Computed values

formula  case  method  remark  electron affinity [eV]
Bi2Te3  2D form  HSE06+D4  -  4.40
Hf2ZrS2Se4  2D form, +0.75% uniaxial strain in its plane, at right angles to a shortest lattice vector  LDA  doubtful  5.20
PtSe2  2D form, +2.4% uniaxial strain in its plane, at right angles to a shortest lattice vector  PBEsol  -  4.41
HfZrSe4  sheet  LDA  -  5.38
PtSSe  2D form  PBE  doubtful  4.84
ZnGa2Se4  sheet  r²SCAN  -  4.14
Bi3SbTe6  2D form, +3% biaxial strain in its plane  PBEsol  -  4.85
In3GaSe3S  2D form, -0.75% biaxial strain in its plane  PBEsol  doubtful  4.36
GeS  2D form, +1.5% uniaxial strain along a shortest lattice vector  HSE06@PBE  -  3.05
AlBP2  sheet  PBE0@PBE  -  2.97
Y2Sb4Te9  2D form  r²SCAN  -  4.19
ZrS2  2D form, on the lattice of SnS2  LDA  -  5.52
AuI  2D form  LDA  doubtful: it relaxed to a cell whose proportions differ from the given one's by over 8%  3.35
Sc2SeTe2  sheet  PBEsol  -  5.06
Bi3SbSe6  sheet  PBEsol+D3(BJ)  -  4.89
ordered HfS1.5Se0.5  2D form  RPBE  -  4.98